DFT results

Task: estimate the r2SCAN result for the (C_Si + F_i) complex in 4H-SiC (at a hexagonal (h) Si lattice site, total spin moment 1 μB in the 0 charge state and 0 μB in the -1 charge state, a metastable rather than ground state in the -1 charge state) (remark: one charge is never the lowest (negative U); the pair isn't bound at some charges; such values missed their lab check).
Answer: emission width at 0 K (hole capture at charge -1) 0.54 eV

Q: What does HSE06 give for Na on Al's site in α-Al2O3 (R-3c) (net spin 1 μB at charge -1 and 0 μB at charge -2) (remark: such values missed their lab check)?
A: The emission width at 0 K (electron capture at charge -1) is 0.86 eV.

Q: What does HSE06 give for the (H_i + O_i) complex in monoclinic HfO2 (P21/c) (total magnetization (μB): 1 for q = 0, 0 for q = -1) (remark: one charge is never the lowest (negative U); such values missed their lab check)?
A: The emission width at 0 K (electron capture at charge 0) is 0.63 eV.

Q: What does HSE06 give for Ti on C's site in C (Fd-3m) (net spin 1 μB at charge +1 and 0 μB at charge 0) (remark: such values missed their lab check)?
A: The emission width at 0 K (electron capture at charge +1) is 0.32 eV.

Task: estimate the HISS result for the (Te_Si + O_i) complex in Si (total magnetization (μB): 1 for q = +1, 0 for q = 0) (remark: depends on the cell's size; such values missed their lab check).
Answer: emission width at 0 K (electron capture at charge +1) 0.04 eV and emission width at 0 K (hole capture at charge 0) 0.04 eV